{"formula": "tetragonal Ba₂ZrTiO₆", "sg": "P4mm", "case": "-3.6% equibiaxial strain in (001), other strain components zero", "xc": "PBE", "remark": "doubtful", "harmonic mean of the directional hole effective masses [m_0]": 1.171, "elastic strain energy [meV per atom]": 48.00}
{"formula": "IrPt2NiSi4", "sg": "Pm", "xc": "PBE", "density of electronic states g(E) within roughly 0.2 eV on either side of the Fermi level [states/eV per atom]": 0.252}